* one H2 molecule on free-standing monolayer 1H-WSe2 with two Se vacancies, one in each face and as close as they can be, at the transition state for passing through: r²SCAN+rVV10 (remark: the gas bonds to the opening on its way, and may stay there; the molecule splits and forms again on the way; the molecule can also react with the sheet) harmonic wavenumber of the guest with the sheet held still (highest mode) 3500 cm-1, harmonic wavenumber of the guest with the sheet held still (2nd highest mode) 1096 cm-1, harmonic wavenumber of the guest with the sheet held still (3rd highest mode) 641 cm-1, harmonic wavenumber of the guest with the sheet held still (4th highest mode) 532 cm-1, harmonic wavenumber of the guest with the sheet held still (5th highest mode) 436 cm-1, imaginary wavenumber along the path with the sheet held still 684 cm-1
* bimolecular gas-phase exchange Ti(CH3)Cl3 + SiH2Cl2 → TiCl4 + SiH2ClCH3: r²SCAN-D4//ωB97X-D3(BJ) (remark: not checked against measurements) reaction enthalpy at 298 K -77.1 kJ/mol
* wurtzite ZnO, titanium on the zinc site (TiZn), +2 charge state, 1 × 10²⁰ defects per cm³, excluding scattering by free carriers, isotropic average: HSE06 (partly with r²SCAN force constants) + T-matrix and Boltzmann transport (remark: the same calculation in r2SCAN missed its lab check on dopants that give free carriers) lattice thermal conductivity at 300 K (with only the defect's mass change) 53.0 W/(m K)
* indium zinc oxide (amorphous, 1 In per 3 Zn), Zn atom (bonded to 4 O; to 5 O without the defect; 3.42 Å from the defect) at an O vacancy (charge 0; the missing O was bonded to 2 In and 2 Zn; nearest metals In at 1.4 Å, Zn at 2.1 Å, In at 2.7 Å, Zn at 3.2 Å and Zn at 3.3 Å): r²SCAN (remark: such values missed their lab check; a learned potential made the glass; includes a lasting rearrangement of the glass) quadrupole coupling C_Q of ⁶⁷Zn -14.6 MHz, field-gradient asymmetry η 0.65
* amorphous SiO2 with 4.1 OH per nm², bis(ethylcyclopentadienyl)ruthenium adsorbed on a full inhibitor layer of pivalic acid (bound by tBuCOOH + OH* → C5H9O2* + H2O; 2.8 per nm²), less one molecule per cell,, 1.45 nm² cell: optB88-vdW//r²SCAN+rVV10 (remark: not checked against measurements; one patch of a glass that a learned potential made; the slab has a lower form) molecular adsorption energy (negative if bound) -1.29 eV
* wurtzite Al0.75Sc0.25N co-doped with Zn (4.17% of cation sites) and Zr (4.17% of cation sites), zero pressure, one Al32Sc12Zr2Zn2N48 SQS, single-domain state: r²SCAN (remark: not checked against measurements) elastic constant C11 312 GPa, elastic constant C12 144 GPa, elastic constant C13 128 GPa, elastic constant C33 233 GPa, elastic constant C44 98 GPa
* NbC [Fm-3m], interstitial H, under 1 bar of H2, if no compound forms: PBEsol on rescaled r²SCAN geometries (remark: not checked against measurements; the defect's cell may have distorted, which slightly raises its energy) log10 of the solubility in H atoms per host atom (100 °C) -29.9, log10 of the solubility in H atoms per host atom (400 °C) -18.0, log10 of the solubility in H atoms per host atom (800 °C) -12.4
* 2H-MoSe2 (P63/mmc) with N on 2.08% of the Se sites (6.7×10²⁰ cm⁻³), bulk layered crystal, periodic array of neutral dopants, at the undoped r2SCAN+rVV10 lattice, no spin-orbit coupling: LAK on r²SCAN+rVV10 geometries (remark: not checked against measurements; its carriers are neither clearly free nor bound) shift on doping of the lowest level into which the conduction band edge splits (minority spin) 0.025 eV, spectral weight of the lowest level into which the conduction band edge splits (minority spin) 60 %, shift on doping of the second-lowest level into which the conduction band edge splits (minority spin) 0.089 eV, spectral weight of the second-lowest level into which the conduction band edge splits (minority spin) 13 %, shift on doping of the third-lowest level into which the conduction band edge splits (minority spin) 0.166 eV, spectral weight of the third-lowest level into which the conduction band edge splits (minority spin) 13 %
* BPSG dielectric containing three boron and two phosphorus atoms per 14 silicon atoms (represented by Si28B6P4O75), reaction B-O + H2O → B-OH + H-O of one molecule with one B-O bond, at one B–O–Si linkage of 149° chosen for a low-energy product, scissile bond 1.36 Å, 3 O around the attacked B, 1 B and 1 Si around the leaving O: r²SCAN+rVV10 (remark: this method missed its lab check on reaction energies; the glass is a bond-switching model; other bonds change too) reaction energy (from the free gas and the empty glass, negative if favourable) -0.92 eV
* isolated neutral Ni–As atom pair, lowest electronic state found, relative to the separated-atom limit: scalar-relativistic r²SCAN (remark: not checked against measurements) interaction energy (0.25 Å apart) 9516.6 eV, interaction energy (0.3 Å apart) 6243.5 eV, interaction energy (0.35 Å apart) 4192.1 eV, interaction energy (0.4 Å apart) 2834.0 eV, interaction energy (0.45 Å apart) 1986.6 eV, interaction energy (0.5 Å apart) 1441.9 eV
* pre-reactive complex in the gas-phase reaction of Al(CH3)3 with Si(NH2)4 to give Al(CH3)2(NH2) and Si(CH3)(NH2)3, singlet; second reactant: a molecular model of an amino group; surface modeled: silicon nitride: r²SCAN-D4//ωB97X-D3(BJ) (remark: not checked against measurements) enthalpy at 298 K relative to the separated reactants -108.0 kJ/mol
* polar orthorhombic (Pca21) HfO2 with Y on 6.25% of the cation sites and compensating vacancies on 1.56% of the O sites, with the dopants filling adjacent cation planes in turn, normal to the polar phase's b axis, polar–spacer layer exchange pathway, uniform ferroelectric switching in a Hf30Y2O63 supercell at zero stress: r²SCAN+rVV10 (remark: not checked against measurements) energy of the reversed state relative to the start, with the dopants left in place 8.3 meV per formula unit, spontaneous polarization (half the charge switched along c) 49.9 μC/cm²
* gaseous WH2F⁺, triplet, cation of: fluorodihydridotungsten: ωB97X-D3(BJ) harmonic wavenumber (mode 1 of 6 in ascending order) 66 cm-1, harmonic wavenumber (mode 2 of 6 in ascending order) 517 cm-1, harmonic wavenumber (mode 3 of 6 in ascending order) 797 cm-1, harmonic wavenumber (mode 4 of 6 in ascending order) 939 cm-1, harmonic wavenumber (mode 5 of 6 in ascending order) 2108 cm-1, harmonic wavenumber (mode 6 of 6 in ascending order) 2112 cm-1
* aqueous-phase conversion of [Ga(H2O)6]³⁺ to [Ga(HCO3)(OH)(H2O)4]⁺ by uptake of CO3²⁻ and loss of H2O, ligand, in any protonation state: carbonate: ωB97M-V/SMD//B3LYP-D4 with no outer waters (remark: this method missed its lab check; the method's mean absolute error on like measurements is 8.1 log units) log10 of the binding constant at 25 °C 30.6, standard Gibbs energy of reaction at 25 °C -174.5 kJ/mol
* isolated neutral Si–Ge atom pair, most stable electronic state found: scalar-relativistic r²SCAN energy of the next electron configuration found above the lowest (0.25 Å apart) 0.09 eV, energy of the next electron configuration found above the lowest (0.3 Å apart) 0.18 eV, energy of the next electron configuration found above the lowest (0.35 Å apart) 0.18 eV, energy of the next electron configuration found above the lowest (0.4 Å apart) 0.47 eV, energy of the next electron configuration found above the lowest (0.45 Å apart) 0.99 eV, energy of the next electron configuration found above the lowest (1.6 Å apart) 0.75 eV
* In-Ga-Zn oxide (amorphous, 10:1:1 metal atomic ratio), In atom (bonded to 5 O; to 6 O without the defect; 2.62 Å from the defect) at an O vacancy holding two H (charge +2; as one H on metal and a hydroxyl; the missing O was bonded to 3 In and 1 Zn; nearest metals In at 1.9 Å, In at 2.3 Å, Zn at 2.6 Å, In at 2.8 Å and In at 3.4 Å): HSE06 on r²SCAN geometries (remark: such values missed their lab check, which had only other elements; a learned potential made the glass) quadrupole coupling C_Q of ¹¹⁵In 326 MHz